DFT results

Within r2SCAN meta-GGA, a (0 1 0) slab of TiCoAl₄ (Amm2) (9.8 Å slab) is found to have a surface energy of 1.7 J/m2. A neutral Se vacancy (site 1 of 3) in TiSn3S5Se3 (P1) (24-atom cell) was studied in OFR2, where its density of states within about 0.4 eV of the Fermi level equals 0.128 states/eV per atom. Si substituting for P in a sheet of MgPSe3 (12.5% Si) was studied in HSE03, where its electron affinity equals 6.5 eV. A neutral S vacancy (site 1 of 3) in MgHf4S8 (C2/m) (26-atom cell, from the pure elements) was studied in vdW-DF3-opt2 (remark: doubtful: it includes the strain energy of another functional's geometry), where its formation energy equals 4.5 eV. ordered Al₂Te₀.₅S₂.₅ (Imm2) was studied in OFR2 (remark: doubtful: it includes the strain energy of another functional's geometry), where its energy of mixing from Al2S3 and Al2Te3 in the I41md structure equals -18.63 meV/atom. Within DFT (PBEsol), Zn substituting for Co (site 2 of 2) in Co3Ni (I4/mmm) (1 in 24) is found to have a density of states within about 0.4 eV of the Fermi level of 1.068 states/eV per atom, a spin polarisation near the Fermi level of -63.28 %, a net spin moment of the cell of 42.15 μB and a largest spin moment on one atom of 1.701 μB. Cu4AlGa2BS8 (C2) was studied in HSE06 hybrid DFT, where its volume equals 18 Å³/atom. Within HISS, the neutral H interstitial in La₂Au₃ZnGa₄ (P4̄m2) (30-atom simulation cell) is found to have a density of states within about 0.4 eV of the Fermi level of 0.330 states/eV per atom. Within HSE06 hybrid DFT, a neutral Zn-on-Pt antisite (4-fold site) in Pt7ZnSi2 (I4/mmm) (30-atom cell, from the pure elements) (remark: doubtful: it includes the strain energy of another functional's geometry) is found to have a formation energy of 1.4 eV. Within DFT-LDA, a (0001) film of Fe (about 8 Å thick, with silver in place of the outermost iron) is found to have a work function of 5.2 eV. A sheet of Hf₃S₃Se₂Te was studied in mTASK, where its computed widest gap near the Fermi level equals 0.901 eV and its computed gap between filled and empty levels equals 0.901 eV. Within HISS, neutral Hf on the Ba site in Ba₂LaHfO₆ (C2/m) (30-atom simulation cell) is found to have a density of states within about 0.4 eV of the Fermi level of 0.457 states/eV per atom.